Simulation summary

| formula | case | method | remark | base-10 logarithm of the relative uptake rate on bare silicon versus SiO$_2$ at 400 °C | base-10 logarithm of the relative uptake rate on bare silicon versus SiO$_2$ at 500 °C | base-10 logarithm of the relative uptake rate on bare silicon versus SiO$_2$ at 600 °C |
|---|---|---|---|---|---|---|
| bare (100)-oriented Si substrate with p(2×2)-ordered buckled dimers vs. an a-SiO$_2$ substrate with 4.1 surface OH groups/nm² | initial uptake of GeH4 with no inhibitor, precursor partial pressure 10 Pa | transition-state theory on HSE06-D3(BJ)//r2SCAN+rVV10 (no better than guessing on published processes) | r2SCAN+rVV10 missed its lab check on sticking probabilities; first steps on ideal surfaces, not a film's selectivity; one patch of a glass that a learned potential made; the reference surface relaxed to a lower form; the slab has a lower form; this approach missed its lab check on selectivity; uptake on bare Si may be too low | 12.5 | 11.0 | 9.4 |